Ga2InBN4 [P3m1] by rev-vdW-DF2 => mean electron mass 0.17 m_e
PbFe2SnO6 [R3, No. 146] by PW91 => mean electron mass 0.99 m_e
K4PbCSe [R3m, No. 160] by PBE+D3(BJ) => mean electron mass 1.72 m_e
La4LuSc3O12 [P-1, No. 2], +2% strain along the [001] axis, no transverse cell relaxation by DFT (PBEsol) => mean electron mass 1.42 m_e
LaYCr2O6 [R3, No. 146] by DFT (PBE) (remark: doubtful) => mean electron mass 0.97 m_e
cubic BP by revPBE => mean electron mass 0.32 m_e; vs lab value: electron mass 0.67 m_e (zincblende, 300 K)
SiO2 [Fddd, No. 70] by DFT (r2SCAN) => mean electron mass 0.52 m_e; vs lab value: SiO2 (amorphous): electron mass 0.5 m_e (film, tunnelling effective mass, thermally grown thin oxide, Fowler-Nordheim tunnelling)
SnSiO4 [C2, No. 5] by DFT (PBEsol) => mean electron mass 0.66 m_e
La2MgSnO6 [P4/mmm] by DFT (PBEsol) => mean electron mass 0.73 m_e
In2YAl3N6 [Cm, No. 8] by DFT (PBEsol) => mean electron mass 0.21 m_e
Cd7S5Se2 [I-4m2, No. 119], [001], [110] shear strain component = +2.25% by DFT-LDA => mean electron mass 0.07 m_e
Zn2SSe [P3m1, No. 156], biaxially strained by -1.5% in the (0001) plane by DFT (PBEsol) => mean electron mass 0.13 m_e
Al6PAs3Sb2 [P3m1, No. 156], at 4 GPa by optB88-vdW => mean electron mass 0.17 m_e
Ba3NiTa2O9 [P-3m1] by DFT (r2SCAN) (remark: doubtful) => mean electron mass 1.49 m_e
MgSe [P63mc], on the lattice of MgS by DFT (r2SCAN) (remark: doubtful) => mean electron mass 0.40 m_e
Ga2PAs [Pm, No. 6], biaxially strained by +1.2% in the (010) plane by DFT-LDA => mean electron mass 0.07 m_e